With HSE, we obtain for CaInVCl6 (P312, #149) a calculated energy band gap of 1.76 eV.

Calculations on Bi6VO8(PO4)2 (C2) with HSE yield a calculated energy band gap of 3.58 eV.

Calculations on MnSnO(PO4) (P-1) with r²SCAN+U yield a calculated energy band gap of 1.48 eV.

With r²SCAN, we obtain for RbCuRu2O8 (R-3, #148) a calculated energy band gap of 0.00 eV.

Calculations on (NH3)2·H2O (P21/c) with HSE yield a calculated energy band gap of 6.29 eV.

With HSE, we obtain for K4Sm3TbTe8 (R-3m) (remark: 4f levels left out) a calculated energy band gap of 1.86 eV.

Calculations on C18H14Cl2N2O2 (P-1, #2) with HSE yield a calculated energy band gap of 4.20 eV.

Calculations on In2BiSe (I41/amd, #141) with HSE yield a calculated energy band gap of 0.00 eV.

With r²SCAN, we obtain for Na2AuZn3 (R-3m, #166) a calculated energy band gap of 0.00 eV.

Calculations on ordered Cs0.5Rb0.5N3 (I422, #97) with HSE yield a calculated energy band gap of 5.51 eV.

With r²SCAN, we obtain for Cu2Au7Ga2 (C2/m) a calculated energy band gap of 0.00 eV.

With HSE, we obtain for Na2TlSb (Fm-3m, #225) a calculated energy band gap of 0.79 eV.

With HSE, we obtain for LaCuTa2O7Br (P4/mmm, #123) a calculated energy band gap of 2.13 eV.

Calculations on RbCrSnO4 (Pm) with HSE yield a calculated energy band gap of 4.18 eV.

Calculations on K2C6O4Br2·2H2O (P21/c, #14) with HSE yield a calculated energy band gap of 2.28 eV.

With HSE, we obtain for SrZnSnSe4 (Ama2, #40) a calculated energy band gap of 2.69 eV. As measured, SrZnSnSe4 (orthorhombic) has a band gap of 1.82 eV.

With HSE, we obtain for Ra2MgReO6 (Fm-3m, #225) a calculated energy band gap of 1.21 eV.

Calculations on Cs2CdPdF6 (I4/mmm) with HSE yield a calculated energy band gap of 3.25 eV.

With HSE, we obtain for CaSnB12 (Fm-3m, #225) a calculated energy band gap of 0.89 eV.

Calculations on LaPrH2Cl4 (P-6m2, #187) with HSE (remark: 4f levels left out) yield a calculated energy band gap of 5.42 eV.

With r²SCAN, we obtain for Y4Rh7P6 (Im-3m) a calculated energy band gap of 0.00 eV.

With r²SCAN, we obtain for LiPb2B5O10 (P21/m, #11) a calculated energy band gap of 3.86 eV.

With HSE, we obtain for Co2Zn (P-3m1, #164) a calculated energy band gap of 0.00 eV.

Calculations on LiCo(SO4)(OH) (P21/c, #14) with HSE yield a calculated energy band gap of 4.79 eV.

Calculations on Rh3In (P63/mmc, #194) with r²SCAN yield a calculated energy band gap of 0.00 eV.

Calculations on C12H20CoN2O12 (P-1, #2) with HSE yield a calculated energy band gap of 3.29 eV.

With HSE, we obtain for KCeMnWO6 (R3m, #160) a calculated energy band gap of 2.96 eV.

Calculations on VSe4I (C2/c) with HSE yield a calculated energy band gap of 0.00 eV.

Calculations on TaMoO4 (Cmmm, #65) with HSE yield a calculated energy band gap of 1.39 eV.

Calculations on C6H6CaCl2N2O (Pc, #7) with r²SCAN+rVV10 yield a calculated energy band gap of 3.94 eV.

With HSE, we obtain for LaFe2Br8 (Cm, #8) a calculated energy band gap of 1.70 eV.

Calculations on K4FeP2S8 (P-1) with HSE yield a calculated energy band gap of 3.11 eV.